DFT results

According to HSE06-D3(BJ)//r2SCAN+rVV10, a neutral Cd atom on Ga's site in H-covered GaP(001)-2×2 (one H on each dimer, 1.18 nm² cell) (remark: r2SCAN+rVV10 missed its lab check) has a segregation energy from the tenth atomic layer to the second atomic layer (negative if favourable) of -0.58 eV, a segregation energy from the tenth atomic layer to the fourth atomic layer (negative if favourable) of -0.44 eV and a segregation energy from the tenth atomic layer to the eighth atomic layer (negative if favourable) of -0.08 eV.

At the r2SCAN on HSE06 geometries level, W(Hf)-v(Hf) in monoclinic HfO2 (P21/c) (charge -1, spin 1/2, about C1 symmetry, nucleus: Hf with 7 O at 2.04 to 2.24 Å, 2.22 Å from the atom with the most spin) (remark: this charge is never the stable one; the isotropic part lacks core polarization) shows an isotropic ¹⁷⁷Hf hyperfine coupling a of -18.3 MHz and an axial ¹⁷⁷Hf hyperfine coupling b (A∥ = a + 2b) of -0.62 MHz.

At the r2SCAN+rVV10 level, the reaction In-O-H* + SiMe3(NMe2) → In-O-SiMe3* + HNMe2 (next cycle's ligand exchange; following O-H* + InMe3 → O-InMe2* + CH4 and then O-InMe2* + H2O → O-InMe(OH)* + CH4 and then O-InMe(OH)* + H2O → O-In(OH)2* + CH4; the grafted In is bonded to one O and one OH of the surface) on α-cristobalite SiO2(101) with 4.9 single silanols per nm² (1.63 nm² cell) (remark: not checked against measurements; the starting surface has a lower form) shows an adsorption energy before reaction (negative if bound) of -0.91 eV, a reaction energy (from the separated reactants to the separated products) of -0.80 eV, a reaction energy (from the separated reactants to the separated products, at the best site found) of -0.93 eV, a reaction energy (from the separated reactants to the adsorbed products, before desorption) of -1.67 eV and a desorption energy of the gaseous product of 0.87 eV.

According to r2SCAN with HSE06 band edges, the Nb(La) defect in cubic La2O3 (Ia-3) (on the 24d site with 6 O neighbours at a mean 2.45 Å, with the pure elements as reservoirs) (remark: not checked against measurements) has a formation energy with Fermi level in mid gap of 1.07 eV and a most stable charge with Fermi level in mid gap of 2 e.

At the DD-PBE0 on HSE06 geometries level, Al(Zr)-C(O) in monoclinic ZrO2 (P21/c) (charge +2, spin 1/2, on the O site with 3 Zr at a mean 2.09 Å, about C1 symmetry, nucleus: Al with 4 O at 1.81 to 1.94 Å and 1 C at 1.94 Å, part of the defect, 1.94 Å from the atom with the most spin) (remark: the isotropic part lacks core polarization) shows an isotropic ²⁷Al hyperfine coupling a of 102 MHz and an axial ²⁷Al hyperfine coupling b (A∥ = a + 2b) of 8.02 MHz.

At the PBEsol level, polar orthorhombic (Pca21) Hf0.5Zr0.5O2 with Ga on 3.12% of the cation sites and F on 1.56% of the anion sites (stress-free, one quasi-random Zr16Hf15GaO63F cell) (remark: not checked against measurements) shows a mean optical permittivity of 5.28.

At the rev-vdW-DF2 level, the band of the C-H stretch of CH2 bonded to C and N (the higher in wavenumber of 2 such; 3 modes per cell) at the reacting site after the step Si-H* + Hf(NEtMe)4 → Si-Hf(NEtMe)3* + HNEtMe on Si(111) with each topmost Si atom capped by a single H (1.2 nm² cell) (remark: not checked against measurements; the product may have lower forms) shows an infrared intensity (per cell, field normal to the surface) of 3.6 km/mol.

At the rev-vdW-DF2 level, the band of the Hf-O stretch of O bonded to two Ga and Hf (mixed with the Ga-O stretch of O bonded to two Ga and Hf; skeletal bend at Ga bonded to five O; one mode per cell) at the reacting site after the step HfCl4 → HfCl3* + Cl* on clean β-Ga2O3(010) slab (1.4 nm² cell) (remark: other bonds also changed, which the equation doesn't show; the product may have lower forms) shows a mean length of the stretching bonds of 2.024 Å.